With HSE06, we obtain for the C$_{\mathrm{O}}$-Si$_{\mathrm{Zr}}$ complex in baddeleyite (ZrO$_2$) (charge -1, spin 1/2, on the O site with 4 Zr at a mean 2.21 Å, about C1 symmetry, nucleus: Zr with 6 O at 2.04 to 2.30 Å and 1 C at 2.38 Å, 2.38 Å from the atom with the most spin) (remark: this charge is never the stable one; the isotropic part is numerically unsure by about 3 MHz; the isotropic part lacks core polarization) an a$_{iso}$(⁹¹Zr) of -62.9 MHz.